Simulation summary

With DFT-PBEsol, we obtain for a 2D sheet of vanadium(III) oxychloride (under an in-plane biaxial strain of +1.2%) a nearest-neighbor distance averaged over all atoms of 2.094 Å, a thickness excluding van der Waals radii of 4.899 Å, a minimum first-shell distance around Cl of 2.347 Å and a longest Cl–X distance (X = first-shell neighbor) of 2.347 Å.

With DFT-PBEsol, we obtain for Hf2Ti2CrC5 (space group R-3m) (+2% (0001) biaxial strain, out-of-plane dimension fixed) a nearest-neighbor distance averaged over all atoms of 2.193 Å, a minimum first-shell distance around C of 2.120 Å and a longest C–X distance (X = first-shell neighbor) of 2.279 Å.

Calculations on HfZrGe2O8 (space group P2) (constrained to the HfZrTi2O8 lattice) with DFT-PBE yield a nearest-neighbor distance averaged over all atoms of 1.957 Å and an average Ge-site bond length (6 nearest neighbors) of 1.973 Å.

With DFT-PBEsol, we obtain for CuAu-ordered AlInAs2 (space group P-4m2) (+1.6% uniaxial strain along [110], other dimensions held) a nearest-neighbor distance averaged over all atoms of 2.526 Å, a minimum first-shell distance around In of 2.631 Å and a longest In–X distance (X = first-shell neighbor) of 2.631 Å.

Calculations on manganese phosphorus trisulfide (space group C2/m) (+3% (001) biaxial strain, out-of-plane dimension fixed) with rev-vdW-DF2 yield a nearest-neighbor distance averaged over all atoms of 2.170 Å, a minimum first-shell distance around S of 2.058 Å and a longest S–X distance (X = first-shell neighbor) of 2.060 Å.

With DFT-PBE, we obtain for murdochite-type Ni6MnO8 (space group Fm-3m) (-1.5% uniaxial strain along [110], other dimensions held) (remark: not the ground state) a nearest-neighbor distance averaged over all atoms of 2.004 Å, a minimum first-shell distance around Ni of 2.083 Å and a longest Ni–X distance (X = first-shell neighbor) of 2.106 Å.

Calculations on HfSnSe4 (space group P-3m1) (+1.6% (0001) biaxial strain, out-of-plane dimension fixed) with PBE+D3(BJ) yield a nearest-neighbor distance averaged over all atoms of 2.711 Å, a minimum first-shell distance around Sn of 2.729 Å and a longest Sn–X distance (X = first-shell neighbor) of 2.729 Å.

Calculations on a 2D sheet of vanadium disulfide (uniaxially strained by -0.75% along a shortest lattice vector) with DFT-PBEsol yield a nearest-neighbor distance averaged over all atoms of 2.335 Å, a thickness excluding van der Waals radii of 2.978 Å, a minimum first-shell distance around V of 2.335 Å, a longest V–X distance (X = first-shell neighbor) of 2.341 Å and an in-plane lateral strain of 0.199 %.

With DFT-r2SCAN, we obtain for In4AlNP4 (space group R3m) (constrained to the Ga4AlNP4 lattice) a nearest-neighbor distance averaged over all atoms of 2.253 Å and a mean distance between the In site and its first-shell neighbors of 2.318 Å.

Calculations on copper germanium sulfide (space group Cc) (constrained to the Cu2GeSe3 lattice) with DFT-PBEsol yield a nearest-neighbor distance averaged over all atoms of 2.359 Å and an average S-site bond length (4 nearest neighbors) of 2.401 Å.

Calculations on hafnium titanate (space group Pmmm) (sheared by +2.25% between the [100] and [010] axes) with DFT-PBE yield a nearest-neighbor distance averaged over all atoms of 2.012 Å, a minimum first-shell distance around Ti of 1.983 Å and a longest Ti–X distance (X = first-shell neighbor) of 2.066 Å.

With r2SCAN+rVV10, we obtain for ScB3N4 (space group Imm2) (constrained to the AlB3N4 lattice) a nearest-neighbor distance averaged over all atoms of 1.485 Å and an average Sc-site bond length (3 nearest neighbors) of 1.750 Å.